Simulation summary

When NaZnGaBr4 (sodium zinc gallium bromide) (space group P2_1/m, #11) is calculated with r2SCAN+rVV10, the nearest neighbours (Zn–Br) is 2.37 Å, the nearest neighbours (Na–Br) is 2.96 Å and the nearest neighbours (Ga–Br) is 2.97 Å.